Computed values

V2WPd (Cmmm) | r2SCAN | mean Bader charge (V) 0.71 e | mean Bader charge (W) -0.59 e | mean Bader charge (Pd) -0.83 e
Al$_{6}$AuPtLa$_{2}$ (P4mm) | r2SCAN | elastic constant (C11) 156 GPa | elastic constant (C12) 49.6 GPa | elastic constant (C13) 71.3 GPa | elastic constant (C33) 157 GPa | elastic constant (C44) 56.8 GPa | elastic constant (C66) 52.2 GPa
Hf2Cr3Si (R-3m) | r2SCAN | states at the Fermi level 0.83 per eV per atom
PdBaO$_{2}$ (Cmcm) | r2SCAN shifted to the HSE06 gap | onset of direct absorption at 1 per μm 3.90 eV | calculated onset above band gap 0.49 eV | onset of direct absorption at 10 per μm 4.09 eV | direct absorption at 589 nm 0.00 per μm | efficiency of an ideal solar cell 0.5 μm thick by direct absorption 0.1 %
LuNiGa2 (Cmcm) | r2SCAN | width of hyperbolic range 0.00 eV | mean interband ε2 from 800 to 2500 nm 26
Sn$_{6}$AuNi$_{3}$ (R$\bar{3}$m) | r2SCAN | calculated band gap with spin-orbit coupling 0.00 eV
GaPdSr (P$\bar{6}$m2) | r2SCAN | colour CIELAB (L*) 83 | colour CIELAB (a*) -5 | colour CIELAB (b*) 8 | colour CIELAB (C*) 10
Ga$_{2}$RuCa (Pnma) | r2SCAN | mean interband ε2 from 800 to 2500 nm 28